DFT results

When dissociative electron attachment to gas-phase PtI2 yielding PtI⁻ + I is calculated with r2SCAN-D4//ωB97X-D3(BJ) (remark: not checked against measurements), the thermochemical threshold E_th(0 K) is 0.80 eV.